First-principles data

Task: estimate the DD-r2SCAN result for an Al–Cl defect pair (Al_Si–Cl_C) in 4H-SiC [P63mc] (lowest-energy configuration for each charge state) (remark: not checked against measurements).
Answer: (1+/0) level relative to the valence band maximum 2.62 eV, pressure coefficient of the (+1/0) transition level relative to the valence band maximum 5 meV/GPa and pressure coefficient of EC − ε(+1/0) -2 meV/GPa

Q: What does DD-r2SCAN give for a C–Y defect pair (C_O–Y_Al) in alpha-Al2O3 (lowest-energy configuration for each charge state) (remark: not checked against measurements)?
A: The (0/1-) level relative to the valence band maximum is 5.16 eV, the pressure coefficient of the (0/-1) transition level relative to the valence band maximum is 12 meV/GPa and the pressure coefficient of EC − ε(0/-1) is 38 meV/GPa.

Task: estimate the DD-r2SCAN result for a Li–F defect pair (Li_Ga–F_i) in wurtzite GaN (total magnetic moment 0 μB for q = +1 and 1 μB for q = 0) (remark: the same atoms are lower as another defect; the spin is unsure; may be a broken-symmetry spin state).
Answer: (1+/0) level relative to the valence band maximum 0.68 eV and (1+/0) level's depth below the conduction band minimum 3.01 eV